Computed values

C10H8CaF4O6 (#15) by r²SCAN+rVV10 -> heat of formation -0.92 eV per atom
TlIr2F11 (#72) by r2SCAN -> heat of formation -1.72 eV per atom
LiIn2NpCl6 (#12) by r²SCAN+U -> heat of formation -1.73 eV per atom
C11H20Cl3NO3 (#4) by r²SCAN+rVV10 -> heat of formation -0.35 eV per atom
Pd3AuSn2Sb6 (#148) by r2SCAN -> heat of formation -0.24 eV per atom
ordered Mg0.25Zn1.75Rh (#2) by r2SCAN -> heat of formation -0.33 eV per atom
RbLiPu2Se4 (#63) by r²SCAN+rVV10 -> heat of formation -1.78 eV per atom
Tl2InSe3 (C2/c) by r²SCAN+rVV10 -> heat of formation -0.50 eV per atom
YbTa2B6 (#191) by r2SCAN -> heat of formation -0.76 eV per atom
Pd2AuIn2 (Cmc21) by r2SCAN -> heat of formation -0.45 eV per atom
Y2N (#166) by r²SCAN+rVV10 -> heat of formation -1.28 eV per atom
LaNbRuGe2 (I-4m2) by r2SCAN -> heat of formation -0.62 eV per atom
Ac2(CN2)Se2 (#12) by r2SCAN -> heat of formation -1.63 eV per atom
VPd15Sn4 (P4/mmm) by r2SCAN -> heat of formation -0.45 eV per atom
KTl2In3Br6 (#12) by r²SCAN+rVV10 -> heat of formation -0.97 eV per atom
Cu6ZnSi (P-6m2) by r2SCAN -> heat of formation -0.07 eV per atom
BaAg8Se6 (R-3) by r²SCAN+rVV10 -> heat of formation -0.32 eV per atom
Cs2VBr4 (I4/mmm) by r²SCAN+U+rVV10 -> heat of formation -1.71 eV per atom
MnPt2Cu3 (#70) by r2SCAN -> heat of formation -0.29 eV per atom
CrRh2Ir (#38) by r2SCAN -> heat of formation -0.16 eV per atom
Na4Zr5O12 (#164) by r2SCAN -> heat of formation -3.12 eV per atom
BaAg2BiP (#129) by r²SCAN+rVV10 -> heat of formation -0.51 eV per atom
Rb2Zn3RuF12 (#166) by r2SCAN -> heat of formation -2.54 eV per atom
BaRhOF4 (#57) by r2SCAN -> heat of formation -2.68 eV per atom
K4V2O3(SO4)4 (#2) by r2SCAN -> heat of formation -1.98 eV per atom
ZrVMn (Amm2) by r2SCAN -> heat of formation -0.10 eV per atom
K3PuF6 (#14) by r²SCAN+U -> heat of formation -3.43 eV per atom
Ca3Ce2ThAs6 (#12) by r²SCAN+rVV10 -> heat of formation -1.54 eV per atom
Sr3CdRhO6 (#167) by r2SCAN -> heat of formation -2.23 eV per atom
SnSi2S6 (#15) by r2SCAN -> heat of formation -0.60 eV per atom
Cs2Na2CeSe4 (#12) by r²SCAN+rVV10 -> heat of formation -1.55 eV per atom
ScZr3Pd12 (#123) by r2SCAN -> heat of formation -0.87 eV per atom